{"compound": "LaPdAuZn", "space_group": "R3m", "method": "r2SCAN meta-GGA", "ΔH_f [eV per atom]": -0.74}
{"compound": "In7P5As2", "space_group": "R3m", "method": "SevenNet-l3i5+D3(BJ) (machine-learned potential)", "ΔH_f [eV per atom]": -0.17}
{"compound": "Zn4NiLu", "space_group": "P-6m2", "method": "r2SCAN meta-GGA", "ΔH_f [eV per atom]": -0.35}
{"compound": "TlKS", "space_group": "P3m1", "method": "RPA@r2SCAN", "ΔH_f [eV per atom]": -0.87}
{"compound": "MgZr4SiC2", "space_group": "P-6m2", "method": "SevenNet-0 (machine-learned potential)", "ΔH_f [eV per atom]": -0.66}
{"compound": "PtPdFr2H4", "space_group": "Amm2", "method": "SCAN", "remark": "doubtful: it includes the strain energy of another functional's geometry", "ΔH_f [eV per atom]": -0.38}
{"compound": "Ga3AuSc2", "space_group": "P3m1", "method": "MACE-MPA-0 (machine-learned potential)", "ΔH_f [eV per atom]": -0.66}
{"compound": "AlAu2Hf", "space_group": "Fm-3m", "method": "DFT-LDA", "ΔH_f [eV per atom]": -0.58}
{"compound": "Al2ZnZr", "space_group": "P4/mmm", "method": "OFR2", "ΔH_f [eV per atom]": -0.50}
{"compound": "LaPd4Cu", "space_group": "Cmmm", "method": "r2SCAN+SOC", "ΔH_f [eV per atom]": -0.61}
{"compound": "RuPd5Ta2Si4", "space_group": "I4/mmm", "method": "r2SCAN meta-GGA", "ΔH_f [eV per atom]": -0.28}
{"compound": "BaZn3In", "space_group": "I4mm", "method": "DFT-LDA", "ΔH_f [eV per atom]": -0.23}